First-principles data

When TiV2NbO8 (space group P2/m) (at 7.5 GPa) is calculated with LAK, the net magnetic moment is 0.25 μB/atom.

When Mo1 Re1 S4 (space group Pmmn) is calculated with rVV10 (remark: without LO-TO splitting), the highest zone-center phonon frequency is 390 cm-1.

We ran RS-DDH on C11H8BrN3O (space group P-1) (at p = 1 GPa) and found that its calculated band gap is 4.23 eV.

We ran r2SCAN on Cd1 Hg1 Mg1 S3 (space group C222_1) and found that its lattice constant a is 5.829 Å, its lattice constant b is 17.38 Å, its lattice constant c is 5.837 Å, its density is 4.868 g/cm³ and its mean distance to the nearest neighbour is 2.481 Å.

We ran r2SCAN on Al3 Ca2 Mg1 Ni4 (space group P-4m2) and found that its lattice constant a is 4.225 Å, its lattice constant c is 9.640 Å, its density is 4.054 g/cm³, its mean distance to the nearest neighbour is 2.551 Å, its shortest distance from Ni to its first shell of neighbours is 2.377 Å and its longest distance from Ni to its first shell of neighbours is 2.500 Å.

When Al1 La8 Tl1 Zn6 (space group Fmm2) is calculated with PBEsol, the density of states within about 0.4 eV of the Fermi level is 1.153 states/eV per atom.

We ran PBEsol on ilmenite-type zinc metastannate (-1% strain applied along the [0001] axis) and found that its mean electron effective mass is 0.19 m_e.

We ran mBEEF on Cd1 Pb2 S5 Sn2 (space group R-3m) and found that its hole mass (harmonic mean over directions) is 0.237 m_e.